We ran DFT (PBEsol) on the band of the symmetric C-H stretch of CH2 bonded to C and Si (one mode per cell) at the reacting site before the step O-H* + O-Si(nPr)Cl2* → (O)2Si(nPr)Cl* + HCl (earlier: Si(nPr)Cl3 binds at O-H and loses Cl as HCl) on amorphous SiO2 with a surface OH density of 4.1 nm⁻² (1.5 nm² cell) (remark: such values missed their lab check in r2SCAN+rVV10; one small patch, and a learned potential made the glass) and found that its harmonic wavenumber is 2930 cm-1.